We ran HSE06 on SrPd2GaSi (strontium palladium gallium silicide) (P4/nmm) (remark: doubtful: it includes the strain energy of another functional's geometry) and found that its formation enthalpy is -0.81 eV per atom.

When Mg4HfZr3Rh4Ga4 (P-43m) is calculated with WC (remark: doubtful: it includes the strain energy of another functional's geometry), the formation enthalpy is -0.56 eV per atom.

We ran AM05 on CaRuP (calcium ruthenium phosphide) (P4/nmm) (remark: doubtful: it includes the strain energy of another functional's geometry) and found that its formation enthalpy is -0.87 eV per atom.

When intermetallic HfIr2Zn (Fm-3m) is calculated with vdW-DF3-opt2 (remark: doubtful: it includes the strain energy of another functional's geometry), the formation enthalpy is -0.72 eV per atom.

We ran LDA on Sc4Hf3Zr3Co4 (P-1) (remark: doubtful: it includes the strain energy of another functional's geometry) and found that its formation enthalpy is -0.25 eV per atom.

We ran HSE06 on ordered Ta0.2Nb0.8Ru (P4/m) (remark: doubtful: it includes the strain energy of another functional's geometry) and found that its formation enthalpy is -0.41 eV per atom.

When intermetallic Ti4NbGa3 (I4/mmm) is calculated with PBEsol, the formation enthalpy is -0.45 eV per atom.

We ran PET-OMat-S (machine-learned potential) on Pt5Ni3 (P4/mmm) and found that its formation enthalpy is -0.08 eV per atom.